First-principles data

According to RPBE//r²SCAN+rVV10, the reaction O-Ni(acac)* + H2O + H2O → O-Ni(OH)* + Hacac + H2O (co-reactant's ligand exchange; following O-H* + Ni(acac)2 → O-Ni(acac)* + Hacac; the grafted Ni is bonded to one O and one OH of the surface) on low-cristobalite SiO2(101) with 4.9 single silanol groups per square nanometre (lateral cell area of 1.63 nm²) (remark: not checked against measurements) has a co-adsorption energy of both molecules before reaction (negative if bound) of -0.58 eV, a reaction energy (from the separated reactants to the separated products) of 0.54 eV, a reaction energy (from the separated reactants to the adsorbed products, before desorption) of 0.30 eV and a desorption energy of both gaseous products of 0.24 eV. According to HSE06-D3(BJ)//r²SCAN+rVV10 with a ωB97M-V cluster correction, the etch step (*N)2(*NH)GeF + HF(g) + H2O(g) → (*N)2GeF2···*NH2 + H2O(g) (HF adding across the Ge-N back bond (to *NH), with H2O as the proton's relay; Ge in place of the reacting Si atom) on β-Si3N4(0001) with 6.0 NH2 and 6.0 NH per nm² (1.50 nm² cell) (remark: not checked against measurements; a proton is already shared or passed in the adsorbed state) has a co-adsorption energy of both molecules before reaction (negative if bound) of -1.14 eV.